First-principles data

[LAK on r²SCAN geometries] a-InGaZnO₄ model prepared by cooling at 270 K/ps, O atom (bonded to 2 In and 2 Zn at 1.97 to 2.20 Å), pristine, quenched model 5 (remark: such values missed their lab check; a learned potential made the glass): ¹⁷O C_Q = -2.42 MHz